Computed values

When disilicon dinitride oxide (Si2N2O) (No. 36) (+1.5% biaxial strain in the (001) plane) is calculated with r2SCAN, the lowest zone-center optical phonon frequency (negative if imaginary) is 186.7 cm-1, the directionally averaged lattice thermal conductivity κL at room temperature is 105.6 W/mK and the lattice thermal conductivity (κxx + κyy + κzz)/3 at room temperature with one isotope per element is 107.6 W/mK. When CaGaAlS4 (No. 63) is calculated with PET-MAD-S 1.6 (machine-learned potential), the lowest zone-center optical phonon frequency (negative if imaginary) is 54.37 cm-1, the directionally averaged lattice thermal conductivity κL at room temperature is 7.461 W/mK and the lattice thermal conductivity (κxx + κyy + κzz)/3 at room temperature with one isotope per element is 7.522 W/mK. We ran MACE-MPA-0 (machine-learned potential) on Mn2OsSi (No. 47) (+1.2% biaxial strain in the (100) plane) and found that its lowest zone-center optical phonon frequency (negative if imaginary) is 48.68 cm-1. When Al3B3As4Sb2 (P3m1) (-1.5% biaxial strain in the (0001) plane) is calculated with SG4, the lowest zone-center optical phonon frequency (negative if imaginary) is 32.08 cm-1. We ran PBEsol on Cs2LiInI4 (No. 10) and found that its lowest zone-center optical phonon frequency (negative if imaginary) is -85.52 cm-1, its direction-averaged optical dielectric constant is 3.992 and its zero-frequency electronic refractive index (directional average) is 1.998. We ran r2SCAN on Na2CdSnTe4 (No. 82) (on the lattice of Na2ZnSnTe4) and found that its lowest zone-center optical phonon frequency (negative if imaginary) is 22.46 cm-1. We ran PET-OMat-S (machine-learned potential) on Ba2LaS3 (No. 164) and found that its lowest zone-center optical phonon frequency (negative if imaginary) is 71.19 cm-1. We ran r2SCAN on silver trifluoride (AgF3) (No. 182) and found that its lowest zone-center optical phonon frequency (negative if imaginary) is 109.0 cm-1. We ran PBEsol on ordered Mg0.25Zn0.75Te (No. 38) and found that its lowest zone-center optical phonon frequency (negative if imaginary) is 11.18 cm-1. We ran B3LYP on BaInO6I (No. 149) and found that its lowest zone-center optical phonon frequency (negative if imaginary) is 90.97 cm-1. When CaP2 (P21/m) is calculated with HSE06 (remark: doubtful: it relaxed to a cell whose proportions differ from the given one's by over 8%), the lowest zone-center optical phonon frequency (negative if imaginary) is 113.2 cm-1. When BaBi2S4 (No. 166) (on the lattice of SrBi2S4) is calculated with rVV10, the lowest zone-center optical phonon frequency (negative if imaginary) is 32.00 cm-1. We ran r²SCAN+D3(BJ) on hexagonal close-packed argon and found that its lowest zone-center optical phonon frequency (negative if imaginary) is 33.15 cm-1. When Ga4NP2As (No. 8) (+2.4% biaxial strain in the (001) plane, other dimensions held) is calculated with GFN1-xTB (tight binding), the lowest zone-center optical phonon frequency (negative if imaginary) is 65.72 cm-1. When α-diplatinum silicide (+3.6% shear strain between [110] and [001]) is calculated with HSE06, the lowest zone-center optical phonon frequency (negative if imaginary) is 140.0 cm-1. We ran PBEsol+SOC on CaCuTeF (No. 129) (+1.5% biaxial strain in the (001) plane, other dimensions held) and found that its lowest zone-center optical phonon frequency (negative if imaginary) is 28.50 cm-1. When Ag2In (No. 227) is calculated with PET-OMat-S (machine-learned potential), the lowest zone-center optical phonon frequency (negative if imaginary) is -48.61 cm-1. We ran GFN1-xTB (tight binding) on Al4NP3 (Amm2) and found that its lowest zone-center optical phonon frequency (negative if imaginary) is 87.00 cm-1. We ran r2SCAN on KAg2YCl6 (No. 148) and found that its lowest zone-center optical phonon frequency (negative if imaginary) is 34.13 cm-1, its direction-averaged optical dielectric constant is 2.751, its zero-frequency electronic refractive index (directional average) is 1.659 and its double refraction (ne − no) is -0.168. When SrTiF5 (No. 15) (at 1.5 GPa) is calculated with PET-OMat-S (machine-learned potential), the lowest zone-center optical phonon frequency (negative if imaginary) is 29.03 cm-1. We ran PET-OMAD-S (machine-learned potential) on Al4N3P (No. 156) (at 3 GPa) and found that its lowest zone-center optical phonon frequency (negative if imaginary) is 116.4 cm-1. When LaYGaSn (No. 38) is calculated with MACE-MPA-0 (machine-learned potential), the lowest zone-center optical phonon frequency (negative if imaginary) is 62.06 cm-1. We ran r2SCAN on bismuth vanadate (BiVO4) (No. 12) and found that its lowest zone-center optical phonon frequency (negative if imaginary) is -90.73 cm-1, its direction-averaged optical dielectric constant is 4.904 and its zero-frequency electronic refractive index (directional average) is 2.215. Experiment gives BiVO4 (phase not stated) a refractive index of 2.45 (single crystal, at 670 nm, mean refractive index). We ran PBEsol on Ni3N (P6322) (+1.2% biaxial strain in the (10-10) plane) and found that its lowest zone-center optical phonon frequency (negative if imaginary) is 144.6 cm-1.